Relaxed structures from a DFT study of a neutral S atom on N's site in clean GaN(0001)-2×2 with Ga adatoms

They can include metastable forms and reference structures, such as a clean host or a free molecule. Learned potentials proposed many of the starting structures, and made any amorphous part.

A slab (B3F9Ga63H9N59S, net moment 1 μB), relaxed in r2SCAN+rVV10 with the first 45 atoms held:
144
Lattice="11.0051 0 0 -5.5026 9.5307 0 0 0 27.5" pbc="T T F"
F 0.544 0.077 6
F 2.546 1.078 6
F 7.915 2.021 6
F 6.047 3.254 6
F 8.049 4.255 6
F 2.412 5.198 6
F 0.545 6.431 6
F 2.546 7.432 6
F -3.091 8.375 6
B 1.834 0 6.457
B 7.337 3.177 6.457
B 1.834 6.354 6.457
H 7.337 0 6.987
H -0.917 1.588 6.987
H 4.586 1.588 6.987
H 1.834 3.177 6.987
H -0.917 4.765 6.987
H 4.585 4.765 6.987
H -3.668 6.354 6.987
H -0.917 7.942 6.987
H 4.585 7.942 6.987
N 1.834 0 7.997
N 7.337 0 7.997
N -0.917 1.588 7.997
N 4.586 1.588 7.997
N 1.834 3.177 7.997
N 7.337 3.177 7.997
N -0.917 4.765 7.997
N 4.585 4.765 7.997
N -3.668 6.354 7.997
N 1.834 6.354 7.997
N -0.917 7.942 7.997
N 4.585 7.942 7.997
Ga 3.668 0 8.635
Ga 9.171 0 8.635
Ga 0.917 1.588 8.635
Ga 6.42 1.588 8.635
Ga -1.834 3.177 8.635
Ga 3.668 3.177 8.635
Ga 0.917 4.765 8.635
Ga 6.42 4.765 8.635
Ga -1.834 6.354 8.635
Ga 3.668 6.354 8.635
Ga -4.585 7.942 8.635
Ga 0.917 7.942 8.635
N 9.175 0.002 10.574
N 0.921 1.593 10.585
N 6.446 1.582 10.565
N -1.824 3.174 10.582
N 3.656 3.2 10.556
N 0.915 4.764 10.582
N 6.413 4.764 10.588
N -1.838 6.352 10.575
N 3.671 6.355 10.583
N 6.417 7.931 10.582
N 0.91 7.953 10.587
N -1.84 9.506 10.564
Ga 4.587 1.587 10.997
Ga 7.349 3.185 11.238
Ga -0.916 4.764 11.24
Ga 1.831 6.359 11.238
Ga 4.587 7.941 11.24
Ga -3.681 9.525 11.236
Ga -0.91 1.589 11.252
Ga 1.82 3.182 11.252
Ga 4.588 4.78 11.255
Ga 7.332 6.348 11.254
Ga -0.914 7.93 11.254
Ga 1.845 9.521 11.254
N -0.899 1.587 13.189
S 4.584 1.59 13.222
N 1.788 3.203 13.191
N 7.384 3.205 13.188
N -0.917 4.766 13.176
N 4.585 4.817 13.198
N 7.328 6.337 13.195
N 1.824 6.37 13.187
N -0.918 7.888 13.198
N 4.585 7.944 13.176
N -3.716 9.504 13.183
N 1.883 9.502 13.197
Ga 0.922 1.587 13.897
Ga -1.785 3.184 13.863
Ga 0.886 4.799 13.863
Ga 6.418 4.76 13.898
Ga -1.849 6.307 13.864
Ga 3.652 6.401 13.86
Ga 0.915 7.945 13.898
Ga 6.388 7.911 13.863
Ga 3.719 9.523 13.868
Ga 6.716 1.59 13.965
Ga 3.515 3.432 13.976
Ga -1.989 9.276 13.97
N 9.181 0.008 15.79
N 0.924 1.588 15.829
N 6.464 1.589 15.84
N -1.824 3.168 15.787
N 3.643 3.21 15.845
N 0.922 4.763 15.787
N 6.419 4.76 15.847
N -1.839 6.354 15.79
N 3.663 6.353 15.787
N -4.581 7.945 15.787
N 0.916 7.946 15.847
N -1.86 9.498 15.841
Ga 4.584 1.588 16.444
Ga 7.377 0.006 16.514
Ga -0.914 1.589 16.518
Ga 7.378 3.171 16.515
Ga -0.914 4.762 16.464
Ga 4.562 4.786 16.516
Ga 1.846 6.323 16.484
Ga -3.657 6.384 16.484
Ga -0.94 7.922 16.515
Ga 4.588 7.944 16.464
Ga -3.694 9.526 16.55
Ga 1.808 3.181 16.551
N 4.589 1.588 18.304
N -0.917 4.766 18.323
N 4.586 7.94 18.323
N 10.068 1.588 18.439
N 1.85 6.329 18.439
N -3.653 6.378 18.44
N 7.355 0.014 18.461
N 1.836 3.193 18.464
N 7.355 3.162 18.462
N 4.566 4.773 18.462
N -0.937 7.934 18.462
N -3.666 9.513 18.462
Ga 6.425 4.771 18.805
Ga 0.922 7.935 18.804
Ga 3.661 0.025 19.186
Ga 0.909 1.587 19.209
Ga 6.394 1.588 19.214
Ga -1.799 3.179 19.196
Ga 3.661 3.151 19.187
Ga 0.9 4.751 19.2
Ga -1.825 6.326 19.224
Ga 3.677 6.381 19.228
Ga 6.402 7.955 19.198
Ga 3.703 9.528 19.195
Ga 4.566 1.588 20.841
Ga -0.907 4.746 20.856
Ga 4.598 7.964 20.857
